[r²SCAN+rVV10 with HSE06 band edges] PbSe(100)/CaSe(100): hole barrier from PbSe into CaSe = 1.30 eV, electron barrier from CaSe into PbSe = -1.24 eV
[HSE06 + SOC] InGaAs (In content 50%)–In0.75Al0.125Ga0.125As0.3125P0.6875 heterointerface on InP(001): electron barrier from In0.5Ga0.5As into In0.75Al0.125Ga0.125As0.3125P0.6875 = 0.316 eV, hole barrier from In0.5Ga0.5As into In0.75Al0.125Ga0.125As0.3125P0.6875 = 0.306 eV, calculated band gap E_g of In0.5Ga0.5As = 0.652 eV, calculated band gap E_g of In0.75Al0.125Ga0.125As0.3125P0.6875 = 1.27 eV
[r²SCAN+rVV10] SrHfO3(001) on CuInS2(110): interface separation energy = 1.16 J m⁻², shortest distance across the interface = 2.17 angstrom, interface dipole potential = -0.245 eV
[r²SCAN with HSE06 band edges] Cd2SeTe(110) covered by Al (remark: this method failed a lab check: a barrier's change between two contacts on one III–V crystal; this method failed a lab check: a barrier's change between two nitrides or other such compounds on Si or Ge): electron injection barrier = -0.0839 eV, hole injection barrier = 1.18 eV
[r²SCAN+rVV10] F-43m InAs(110) on Pnma CaTiO3(100): interface separation energy = 0.305 J m⁻², shortest distance across the interface = 1.85 angstrom, interface dipole potential = 0.219 eV
[r²SCAN+rVV10] BaZrO3(110) on GaSb(110): interface separation energy = 1.21 J m⁻², shortest distance across the interface = 1.93 angstrom, interface dipole potential = -1.84 eV
[r²SCAN+rVV10] Ag2SO4(001) on hexagonal GaN(11-20): interface separation energy = 1.19 J m⁻², shortest distance across the interface = 1.92 angstrom, interface dipole potential = 0.296 eV
[r²SCAN+rVV10] I4/m XeIF7(001) on Fd-3m Si(100): interface separation energy = 3.50 J m⁻², shortest distance across the interface = 1.60 angstrom, interface dipole potential = 2.63 eV